Computed values

Crystal  Space group  System  Functional  Remark  Result
alpha-Al2O3  -  Hf_Al–Hf_Al center, energetically preferred configuration in each charge state  r2SCAN meta-GGA  the spin is unsure; the supercell may bias an open shell's anisotropy; not checked against measurements  lowest principal value of the elastic dipole (positive if it expands the crystal) (charge 0) 28.7 eV; middle principal value of the elastic dipole (positive if it expands the crystal) (charge 0) 35.2 eV; highest principal value of the elastic dipole (positive if it expands the crystal) (charge 0) 46.8 eV
diamond cubic Si  Fd-3m  S on Si's site, charge +1, spin 1/2, about Td symmetry, nucleus: Si with 4 Si at 2.36 Å, 6.59 Å from the atom with the most spin, mean of 12 alike  HSE06 hybrid DFT  the isotropic part lacks core polarization  principal ²⁹Si hyperfine value (smallest in size) -3.10 MHz; principal ²⁹Si hyperfine value (middle in size) -3.12 MHz; principal ²⁹Si hyperfine value (largest in size) -3.12 MHz
SiH3Cl* → SiH3* + Cl* step on Si-terminated CoSi2(111) at a PF3 precoverage of 1.8 nm⁻²  -  A = 1.12 nm²  rev-vdW-DF2  -  Si-Cl distance in the transition state (breaking bond) 2.31 Å; magnitude of the transition state's imaginary frequency (rigid slab) 202 cm-1; net Bader charge on the adsorbate in the transition state -0.18 e; zero-point correction to the forward barrier -0.03 eV
amorphous Ga-Zn-O with Ga:Zn = 2:1  -  O atom (bonded to 1 Ga and 2 Zn; 3.29 Å from the defect) at interstitial H (charge -1; as a hydroxyl; nearest metals Ga at 2.4 Å, Zn at 2.6 Å, Zn at 2.7 Å, Zn at 3.1 Å and Ga at 3.2 Å)  r2SCAN meta-GGA  not checked against measurements; a learned potential made the glass; metals trap two of the electrons; without the cell's charged background, about 0.2 eV higher per unit of positive charge; with the core hole its sign may differ  initial-state O 1s binding-energy shift (relative to its element's mean in the defect-free film) -0.81 eV; initial-state O 1s binding-energy shift (relative to the same atom without the defect) -0.09 eV
amorphous In-Ga-O with In:Ga = 1:5  -  O atom (of a hydroxyl; neighbours Ga at 1.96 Å (which has 5 O), Ga at 2.20 Å (6 O), In at 2.34 Å (4 O); H at 0.970 Å; 0.97 Å from the defect) at interstitial H (charge -1; as a hydroxyl; nearest metals Ga at 2.3 Å, Ga at 2.7 Å, Ga at 2.7 Å, Ga at 2.7 Å and In at 2.8 Å)  r2SCAN ΔSCF  a learned potential made the glass; metals trap two of the electrons, and in HSE06 such forms are almost never as stable as charge +1; includes a lasting rearrangement of the glass; without the cell's charged background, about 0.2 eV higher per unit of positive charge  core-level O 1s binding-energy shift (relative to its element's mean in the defect-free film) 1.02 eV
reaction Mo(C6H6)2(g) + 2 SiH3N(CH3)2(g) → MoSi2(s) + C6H6(g) + 2 CH3NCH2(g) + 3 C2H2(g) + 4 H2(g)  -  -  ωB97M(2) with measured sublimation enthalpies and rev-vdW-DF2's formation energy of the solid  the same calculation in ωB97M-V missed its lab check  reaction enthalpy at 298 K 6.19 eV
TaN  #189  migration of the He interstitial, rate-limiting transition state for 3D diffusion, He with 2 Ta and 2 N neighbors  r2SCAN meta-GGA  -  Bader charge of He -0.12 e; Bader volume of He 3.2 Å³
bare (0001)-oriented β-Si3N4 surface  -  C atom (bonded to O and Mo; C-O 1.15 Å, C-Mo 1.98 Å; one of 3 alike) of intact adsorbed Mo(CO)6, adsorbed at a surface density of 0.67 × 10¹⁴ per cm²  PBEsol ΔSCF on r2SCAN+rVV10 geometries  its lab check passed, but had no case like this; the surface is metastable, as it has a lower form; at best metastable, as a reacted form is lower  core-level C 1s binding energy (from the vacuum level of the adsorbate-free surface, calibrated to one measured line) 292.41 eV
the reaction (CH3)2NNH2* → CH3N(CH2)NH2* + H* on Ir(111) precovered with 1.9 (MeCp) per nm²  -  1.61 nm² cell  RPBE//rev-vdW-DF2  the clean surface's cell may differ in width  energy of the transition state less that on the clean surface, both relative to the gas 0.90 eV
a-InGaZnO4 at a low density of 5.53 g/cm³  -  O atom (neighbours Ga at 1.86 Å (which has 4 O), In at 2.10 Å (4 O), In at 2.14 Å (5 O)), no defects, quench #6, broadening = 1 eV, energy calibrated to expt. ZnO peak  r2SCAN with a full core hole  not checked against measurements; a learned potential made the glass  peak cross-section of the O K-edge absorption (the only peak) 1.18 Mb
AlAs  -  P_i defect, q = -1, n_def = 1 × 10²⁰ cm⁻³, no scattering by free carriers  HSE06 (partly with r2SCAN force constants) + T-matrix and Boltzmann transport  the same calculation in r2SCAN missed its lab check on dopants that give free carriers; the defect's scattering is probably a little low; from a small supercell, whose images affect the defect strongly  reduction of the lattice thermal conductivity at 300 K 71 %; added thermal resistivity at 300 K 24 m K/kW
zinc-blende GaAs  F-43m  Ga on As's site next to Mg on Ga's site, in its lowest form at each charge  HSE06 hybrid DFT  -  relaxation volume (charge +3, Fermi level at the valence band top) 24.0 Å³; relaxation volume (charge +3, Fermi level at the conduction band bottom) 80.3 Å³; slope of the formation energy with tensile biaxial strain in the (001) plane (charge +3, Fermi level at the valence band top) -124 meV/%; slope of the formation energy with tensile strain under uniaxial stress along [110] (charge +3, Fermi level at the valence band top, minimum over orientations) -62 meV/%; slope of the formation energy with tensile strain under uniaxial stress along [110] (charge +3, Fermi level at the valence band top, maximum over orientations) -60 meV/%
amorphous HfO2 with 6.7 F per nm²  -  etch step *HfF4 + HCl(g) → *HfF4-Cl + H (on 1 O), where Cl is shared with Hf (HCl splitting its H-Cl bond), at a site where one Hf atom starts bonded to O at 1.96, O at 2.03, O at 2.03, F at 2.16, F at 2.18, F at 2.25, F at 2.43 Å, 1.19 nm² cell  ωB97M-V//r2SCAN+rVV10  not checked against measurements; one patch of a glass that a learned potential made; one site of one small amorphous model; the surface is metastable, as it has a lower form  adsorption energy before reaction (negative if bound) -0.56 eV
isolated Pb atom adsorbed on the basal plane of single-layer 1T-ZrS2  -  -  transition-state theory on HSE06//r2SCAN+rVV10 with r2SCAN+rVV10's prefactor  the same calculation in r2SCAN+rVV10 missed its lab check on barriers; the program warned about an electronic state; may depend on the cell and k-mesh  rate per path of hopping in the easiest direction (25 °C) 200000 s⁻¹; rate per path of hopping in the easiest direction (100 °C) 5e+06 s⁻¹; rate per path of hopping in the easiest direction (250 °C) 1.9e+08 s⁻¹; rate per path of hopping in the easiest direction (400 °C) 1.5e+09 s⁻¹
regular Al–O bond, near-interface, SiO2 on Al0.25Ga0.75N polar faces  -  0.1 Å into the amorphous SiO2 from interface 1, the metal face, (0001), of Al0.25Ga0.75N against SiO2, total charge 0, reaction: Al-O + H2 → Al-H + H-O  HISS  one path at one site in one model; the reactants have a lower arrangement; not checked against measurements  energy of the initial state relative to the neutral site alone and H2 in the gas 0.05 eV
GaN(10-10), with one F on each top Ga and one H on each top N  -  etch step *GaF + HF(g) → *GaF-F + H (on 1 N) (HF splitting its H-F bond), 0.99 nm² cell  r2SCAN+rVV10  not checked against measurements; a higher saddle may lie on the way; the saddle covers only a later part of the step  activation barrier (from the adsorbed state) 1.72 eV; transition-state energy (relative to the separated reactants) 1.09 eV
interstitial O atom in the vicinity of the a-ZrO2/a-Al2O3 interface  -  within amorphous ZrO2, 5.3 Å off interface 1, attached to 3 Zr in charge state q = +2, to 3 Zr in charge state q = -2  HSE06 hybrid DFT  one site in one model; a metastable level; its depth differs with its charge; this method missed its lab check  transition level above valence band of amorphous ZrO2 (0/-1) 2.66 eV; transition level below conduction band of amorphous ZrO2 (0/-1) 2.41 eV; transition level above valence band of amorphous Al2O3 (0/-1) 2.68 eV; transition level below conduction band of amorphous Al2O3 (0/-1) 2.76 eV
amorphous In-Ga-Zn oxide (In:Ga:Zn = 1:4:1)  -  O atom (bonded to 2 Ga and 1 Zn; 3.44 Å from the defect) at an O vacancy (charge +2; the missing O was bonded to 3 Ga; nearest metals Ga at 1.6 Å, Ga at 2.3 Å, Ga at 3.0 Å, Ga at 3.2 Å and Ga at 3.3 Å)  LAK on r2SCAN geometries  such values missed their lab check; a learned potential made the glass; includes a lasting rearrangement of the glass  quadrupole coupling C_Q of ¹⁷O 5.69 MHz
gas-phase proton-transfer reaction SiH3N(CH3)2 + PH3 → CH3N(CH3)SiH2PH2 + H2  -  -  ωB97X-D3(BJ)  -  activation entropy at 298 K and 1 bar (from separated reactants, singlet path) -166.4 J/(mol K); zero-point contribution to the activation enthalpy (from separated reactants, singlet path) 5.0 kJ/mol
a shorted capacitor of wurtzite Al0.67Sc0.33N (0001) between Mo(110) electrodes  -  8 cation planes thick, ordered alloy with zigzag chains of the rarer cation, bcc Mo strained to fit the film, abrupt single-domain model, with Ru in place of the metal of the electrode's first plane at its top interface, polarized away from the top interface, planes counted from the interface that the polarization points away from  r2SCAN+rVV10  not checked against measurements; an electrode reconstructed  mean cation Bader charge in cation plane 1 2.20 e; mean cation Bader charge in cation plane 2 2.23 e; mean cation Bader charge in cation plane 3 2.23 e; mean cation Bader charge in cation plane 4 2.22 e; mean cation Bader charge in cation plane 5 2.22 e; mean cation Bader charge in cation plane 6 2.22 e
bare zinc-blende ZnS(110)  -  surface Zn atom (bonded to 3 S, and to O of the adsorbate; 0.3 Å below the adsorbate-free surface's top heavy atom) beside intact adsorbed EtOH, adsorbed at a surface density of 0.82 × 10¹⁴ per cm²  PBEsol ΔSCF on r2SCAN+rVV10 geometries  its lab check passed, but had no case like this  core-level Zn 2p3/2 binding-energy shift (relative to the substrate's own line) -0.18 eV
reaction Cu(acac)2(g) + Zn(C2H5)2(g) → Cu(s) + Zn(g) + Hacac(g) + CH3C(CH2)OH(g) + CH2CO(g) + 2 C2H4(g)  -  Hacac: acetylacetone (enol), acac: acetylacetonate  rev-vdW-DF2  this method missed its lab check, putting depositions too far uphill  electronic reaction energy 2.71 eV; reaction free energy with each gas at 1 bar (200 °C) -0.33 eV; reaction free energy with each gas at 1 bar (300 °C) -0.91 eV; reaction free energy with each gas at 1 bar (400 °C) -1.48 eV
AlN  -  C_N–C_N center, charge -1, spin 1/2, about Cs symmetry, nucleus: Al with 3 N at 1.89 to 1.92 Å and 1 C at 1.92 Å, 1.92 Å from the atom with the most spin, mean of 2 alike  PBEsol on HSE06 geometries  -  quadrupole coupling eQVzz/h of ²⁷Al -6.12 MHz; net spin on the atom (in its Voronoi cell) 0.023 electrons
Rh(CH2CHCH2)3* → Rh(CH2CHCH2)2* + CH2CHCH2* on Rh(211) precovered with 7.9 O atoms/nm²  -  A = 1.78 nm²  rev-vdW-DF2  this method missed its lab check on clean surfaces' barriers; it binds differently on the clean surface; the clean surface's value is doubtful  energy of the transition state less that on the clean surface, both relative to the gas 2.46 eV
C on Si's site near the interface of SiO2 on the polar faces of 4H-SiC  -  1.4 Å into the 4H-SiC from interface 2, the C face, (000-1), of 4H-SiC against SiO2  HISS  one site in one model; includes a wider rearrangement of the stack; the same calculation in HSE06 missed its lab check  transition level above valence band of 4H-SiC (+2/0) 0.81 eV
ZnSe  -  In_Zn–Cl_Se center, charge 0, atom: Cl with 3 Zn at 2.37 to 3.02 Å and 1 In at 2.94 Å, part of the defect  r2SCAN ΔSCF  such values missed their lab check, which had only other elements  core-level Cl 2p binding-energy shift (relative to Cl on Se's site at charge +1) -1.17 eV; initial-state part of the Cl 2p shift (relative to Cl on Se's site at charge +1) -1.23 eV; final-state (screening) part of the Cl 2p shift (relative to Cl on Se's site at charge +1) 0.06 eV
GeS2 glass  -  reaction Ge-S + H2 → Ge-H + H-S of one molecule with one Ge-S bond, attack at the Ge of one GeS3 unit, 2.14 Å bond picked for low final-state energy, leaving S shared by 2 Ge with a bridging angle of 104°  PBE0-D3(BJ) on r2SCAN+rVV10 geometries  the same calculation in r2SCAN+rVV10 missed its lab check on reaction energies; a learned potential made the glass; the attacked bond doesn't fully break  reaction energy (from the free gas and the empty glass, negative if favourable) -0.72 eV
shorted FeCAP made of (111)-oriented Pca21 ZrO2 and Ru(0001) electrodes  -  6 cation planes thick, hcp Ru strained to fit the film, abrupt single-domain model, polarization counted from cubic fluorite, with 1/2 O removed for each outermost cation at its top interface, at the bottom electrode  PBEsol with a finer k-mesh on r2SCAN+rVV10 geometries  the same calculation in r2SCAN+rVV10 missed its lab check; includes any change in the interface's bonding  change in the electron barrier on polarization switching (pointing away from the electrode minus toward it) -0.23 eV
clean Co(0001)  -  band of the bend of CH bonded to two C and two Co (the lower in wavenumber of 2 such; one mode per cell) at the reacting site after the step aniline → NHPh* + H* (aniline dissociates at a bond to H), simulation cell of 0.8 nm²  r2SCAN+rVV10  not checked against measurements; the product may have lower forms  infrared intensity (per cell, field normal to the surface) 0.6 km/mol
amorphous In-Ga-O with In:Ga = 1:1  -  O atom (bonded to 2 In and 1 Ga at 1.83 to 2.18 Å), non-defective cell, melt-quench realization 7  LAK on r2SCAN geometries  such values missed their lab check; a learned potential made the glass  quadrupole coupling C_Q of ¹⁷O 2.80 MHz
β-ZrF4(100)  -  reaction Zr(OiPr)4* → Zr vacancy + Zr(OiPr)4(g) at a top Zr atom (originally bonded to 6 F), 1.54 nm² cell  ωB97M-V//r2SCAN+rVV10  not checked against measurements; a state may be metastable  desorption energy of the etch product 4.31 eV
gaseous diethyl sulfide (Et2S)  -  S atom (bonded to 2 C), single molecule in vacuum  all-electron r2SCAN ΔSCF on r2SCAN+rVV10 geometries  -  core-level S 2p3/2 binding-energy shift (relative to S bonded to 2 H in gaseous H2S) -1.75 eV